crystal & symmetry & functional & calculated E$_{g}$ (direct) [eV] \\
\hline
PbAl$_{2}$ZrO$_{6}$ & P4/mmm & GW (G₀W₀@PBE) & 3.937 \\